Simulation summary

formula & symmetry & method & remark & D(E) averaged from about 0.2 eV below to about 0.2 eV above E_F [states/eV per atom] \\
\hline
LiLaCdAs2 & Pmmm & DFT-PBEsol & doubtful & 0.341 \\
trigonal AgSb2GaSe5 & P3m1 & r2SCAN+rVV10 & - & 0.212 \\